Q: What does r2SCAN give for the phosphorus–gallium complex (P_N–Ga_i) in wurtzite gallium nitride (in the q = +1 charge state) (remark: such values missed their lab check, which had only other elements)?
A: The initial-state Ga 2p BE shift vs. pristine bulk (one atom, 1.2 Å from defect center) is 1.07 eV, the initial-state Ga 2p BE shift vs. pristine bulk (one atom, 2.1 Å from defect center) is 0.87 eV, the gallium 2p initial-state core-level shift (CLS) in binding energy with respect to the pristine crystal, for the one atom with the lower value among 2 inequivalent types 2.3 Å from the center of the defect is 0.60 eV, the initial-state chemical shift of the gallium 2p binding energy, referenced to the perfect lattice, for the atom with the higher value of 2 distinct kinds lying 2.3 Å from the centre of the defect is 0.79 eV, the initial-state Ga 2p BE shift vs. pristine bulk (one atom, 3.0 Å from defect center) is 0.62 eV and the initial-state Ga 2p BE shift vs. pristine bulk (one atom, 3.1 Å from defect center) is 0.65 eV.

Task: estimate the r2SCAN result for the oxygen–oxygen complex (O_i–O_i) in IGZO (space group P2/m) (-2 charge state, on the oxygen site having 2 bonds to gallium of 1.89–1.90 Å and 2 to zinc of 1.99–2.34 Å, gallium and zinc arranged in rows) (remark: such values missed their lab check, which had only other elements).
Answer: initial-state Ga 2p BE shift vs. pristine bulk (one atom, 1.3 Å from defect center) -1.28 eV, initial-state Ga 2p BE shift vs. pristine bulk (one atom, 2.0 Å from defect center) -1.35 eV, initial-state Zn 2p BE shift vs. pristine bulk (one atom, 2.7 Å from defect center) -0.97 eV, initial-state Zn 2p BE shift vs. pristine bulk (one atom, 3.0 Å from defect center) -0.95 eV and initial-state Zn 2p BE shift vs. pristine bulk (one atom, 3.1 Å from defect center) -0.65 eV